crystal	symmetry	functional	remark	result
Cd2SnGeAs4	I-42m, tetragonal	HISS	-	V/N 26.3 Å³/atom
LuAlBr2Cl4	P1, triclinic	rVV10	-	G_Hill 8.73 GPa; Young's modulus (Voigt–Reuss–Hill average) 22.59 GPa; maximum zone-centre phonon frequency ω_max of the modelled cell 331.7 1/cm; mixing energy relative to LuAlCl6 and LuAlBr6 in the C2 structure 2.285 meV/atom; Poisson's ratio (Voigt–Reuss–Hill average) 0.294
Be2SnZn2Te5	Imm2	r²SCAN	-	computed Eg (direct) 1.243 eV
YGaF6	Fm-3m, cubic	r²SCAN	doubtful	hole effective mass mh* harmonically averaged over directions 3.884 m_e
LuZrTi2P2	I4mm, tetragonal	LDA	-	density of states within about 0.2 eV of the Fermi energy 0.697 states/eV per atom
Os2O5	C2/m	HSE06	-	ΔHf -0.70 eV atom⁻¹
W2NiAl3	R-3m	EAM (force field)	doubtful: it relaxed to a cell whose proportions differ from the given one's by over 8%; without LO-TO splitting	ω_max(Γ) 467 1/cm
Li2CrOBr5	Cm	r²SCAN	-	lowest Γ-point phonon frequency excluding acoustic modes (imaginary reported as negative) 19.44 1/cm